Computed values

Task: estimate the r2SCAN on HSE06 geometries result for the H_i–H_i center in monoclinic zirconia (P21/c) (charge -1, spin 1/2, about C1 symmetry, nucleus: Zr with 7 O at 2.08 to 2.26 Å, 3.24 Å from the atom with the most spin) (remark: hardly checked against measurements for such a metal; this charge is never the stable one; much of the isotropic part may be the PAW potential's error; the isotropic part is numerically unsure by about 3 MHz; the orbital term is left out, and may be large; the isotropic part lacks core polarization; in a test radical the isotropic part was over 25% off the all-electron value).
Answer: isotropic ⁹¹Zr hyperfine coupling a 23.1 MHz

Task: estimate the PBEsol on HSE06 geometries result for the point defect Si_Hf in ordered Hf0.5Zr0.5O2 (Pc) (polar orthorhombic phase, Hf and Zr in alternate (001) planes, charge -1, spin 1/2, about C1 symmetry, nucleus: Zr with 7 O at 2.09 to 2.29 Å, 3.34 Å from the atom with the most spin) (remark: the isotropic part is numerically unsure by about 3 MHz; the isotropic part lacks core polarization).
Answer: isotropic ⁹¹Zr hyperfine coupling a -8.22 MHz

Q: What does DD-PBE0 on HSE06 geometries give for the point defect Zr_Si in alpha-quartz silica (charge -1, spin 1/2, about C2 symmetry, nucleus: Zr with 4 O at 2.00 to 2.02 Å, part of the defect and with the most spin) (remark: hardly checked against measurements for such a metal; a lower, rearranged state exists; much of the isotropic part may be the PAW potential's error; the isotropic part is numerically unsure by about 3 MHz; the orbital term is left out, and may be large; the isotropic part lacks core polarization)?
A: The isotropic ⁹¹Zr hyperfine coupling a is -244 MHz.

Task: estimate the HSE06 result for a vacancy of Zr in ZrSiO4 (I41/amd) (charge +1, spin 1/2, about C1 symmetry, nucleus: Zr with 8 O at 2.09 to 2.30 Å, 4.21 Å from the atom with the most spin) (remark: the state is in doubt; the isotropic part is numerically unsure by about 3 MHz; the isotropic part lacks core polarization).
Answer: isotropic ⁹¹Zr hyperfine coupling a 0.84 MHz